When ordered Sn0.5Si0.5Se2 in P-1 is calculated with PET-OMat-S+D3(BJ) (machine-learned potential), the Γ-point frequency of the computational cell's topmost phonon branch is 375.1 cm⁻¹.
When Ag2Si in P4/nmm is calculated with LAK, the average volume per atom is 18.6 Å^3/atom.
We ran r²SCAN on Ga2BAs2Sb in Imm2 and found that its average volume per atom is 21.1 Å^3/atom.
We ran mBEEF on Ga2Al2BP5 in R3m and found that its directionally averaged hole effective mass (harmonic mean) is 0.303 m_e.
We ran GAM on Li4CaBi2 in R-3m (remark: doubtful: it includes the strain energy of another functional's geometry) and found that its E_f is -0.26 eV per atom.
When Zn2SnO4 in Imma is calculated with N12, the average volume per atom is 11.6 Å^3/atom.
When MgSnO3 in P2_1/m (-0.8% uniaxial strain along [010]) is calculated with GLLB-SC, the calculated minimum direct band gap is 5.285 eV.
When Ga5P4As in R3m (on the lattice of Ga5P4Sb) is calculated with PBEsol, the lowest optical-branch frequency at the BZ center (negative for an imaginary mode) is 51.72 cm⁻¹.
We ran PBEsol on Pt4AlGa3Ge4 in P-43m and found that its incompressibility is 132 GPa.
When CaLaAu4 in Imm2 is calculated with r2SCAN+SOC, the average DOS within approximately ±0.2 eV of the Fermi level is 0.551 states/eV per atom.
We ran r²SCAN on Ag2CoSiO4 in I-42m and found that its mass density is 5.930 g/cm3, its mean nearest-neighbor separation is 1.860 Å, its lattice parameter a is 4.349 Å, its c lattice constant is 10.86 Å and its mean bond length between the Co site and its 4 nearest neighbours is 1.971 Å.
We ran PBEsol on Ba2AgAuO4 in C2/m (+2.25% shear strain between [100] and [001]) (remark: without LO-TO splitting) and found that its ω_max(Γ) is 558 cm⁻¹.